Calculated properties

Calculations on CdGeCO (No. 156) with PW91 yield a density of states within about 0.2 eV of the Fermi level of 0.629 states/eV per atom and a mean Fermi velocity of 3.023 10⁵ m/s.

With DFT (PBEsol), we obtain for a two-dimensional crystal of GeSb₂Te₄ (-1% biaxial strain in its plane) (remark: doubtful) an ionization energy of 4.44 eV.